Crystal & Symmetry & Case & Method & Remark & Result \\
\hline
m-hafnium(IV) oxide & - & ruthenium at an interstitial site, charge +2, spin 1, about Ci symmetry, nucleus: Hf with 7 O at 2.05 to 2.24 Å and 1 Ru at 2.56 Å, 2.56 Å from the atom with the most spin, mean of 2 alike & PBEsol on HSE06 geometries & the ground state is unsure & net unpaired spin inside the atomic Voronoi polyhedron -0.009 electrons \\
the aqueous cleavage of the Si-F bond of Si(SiH3)3-F (a cluster model of silicon after a halogen's etch) by water (helped by F⁻) & - & 3 further explicit waters, etchant at 1 mol/L, an alternative to the lowest path found, direct path with no adduct & LC-ωPBE-D3(BJ)/SMD//B3LYP-D4 & this method missed its lab check & ΔG‡ at 25 °C (maximum rise in G from the reactants or any prior minimum) 53.2 kJ mol⁻¹ \\
V_O in a-In-Ga-Zn-O (In:Ga:Zn = 4:1:1) & - & E$_{F}$ = E$_{CBM}$, μ = ½E(O$_{2}$) & HSE06 (relaxed in HSE06) & a learned potential made the glass; not checked against measurements & σ(E$_{f}$,min + E$_{m}$,LR) over samples, q = +2 0.31 eV \\
β-Si$_{3}$N$_{4}$ (0001) facet functionalized with NH$_{2}$ at 6.0/nm² and NH at 6.0/nm² & - & N atom (in C7H14HfN3; bonded to 2 C and Hf; accepting an H bond from N) of the adsorbed product of the step N-Hf(C5H5)(NMe2)2* + N2H4 → N-Hf(C5H5)(NMe2)(NHNH2)* + HNMe2 (earlier: HfCp(NMe2)3 binds at N-H and loses NMe2 as HNMe2), at a coverage of 0.67/nm² & HSE06 ΔSCF on r2SCAN+rVV10 geometries & its lab check passed, but had no case like this; the product may have lower forms & BE(N 1s) relative to E$_{vac}$ of the surface prior to adsorption (single-line experimental calibration) 401.66 eV; N 1s relative binding energy (substrate line set to zero) 1.22 eV \\
CH3C(CH)N* → CH3C(C)N* + H* on Mo(321) & - & - & rev-vdW-DF2 & not checked against measurements & energy of reaction with all species adsorbed separately -0.27 eV \\
titanium(III) nitride & Fm$\bar{3}$m, no. 225 & manganese at the nitrogen position, element-rich limits at μ$_{i}$ = μ$_{i}$(pure element) or where a vacancy formation energy reaches zero, other compounds neglected & RPBE on r2SCAN geometries & not checked against measurements & solution energy of Mn under Ti-rich conditions, relative to bulk Mn 4.73 eV; solution energy of Mn under N-rich conditions, relative to bulk Mn 6.50 eV \\
interstitial H in non-crystalline In-Ga oxide of metal ratio In:Ga = 2:1 & - & defect charge -1, OH group bound through O to two In (2.11, 2.29 Å) and one Ga (2.18 Å), next-nearest O at 2.09 Å from H & DFT (r2SCAN) & a learned potential made the glass; this method's wavenumbers just missed their lab check & harmonic O–H stretch wavenumber 3512 cm^-1; d_O-H 0.978 Å; q$_{Bader}$(H) 0.61 e \\
amorphous Al2O3 with 7.2 OH per nm² & - & reaction O-[C4H12NSi]* + MoF6 → O-MoF5* + [C4H12NSi]F at a full inhibitor layer of bis(dimethylamino)dimethylsilane (bound by SiMe2(NMe2)2 + H* → SiC4H12N* + C2H7N; 1.8 per nm²), less one molecule per cell,, 1.11 nm² cell & HSE06-D3(BJ)//r2SCAN+rVV10 & not checked against measurements; from a constrained structure, not a true saddle; one patch of a glass that a learned potential made; the slab has a lower form & transition-state level, with the zero of energy at the separated reactants 0.06 eV; E$_{a}$ from the adsorbed state 1.14 eV \\